Computed values

| Compound | Space group | Method | Mean distance from Hg to its 4 nearest neighbours [Å] | Mean distance from Zn to its 4 nearest neighbours [Å] |
|---|---|---|---|---|
| monoclinic Mg2ZnHgSeTe3 | Pm | DFT (PBEsol) | 2.778 | 2.616 |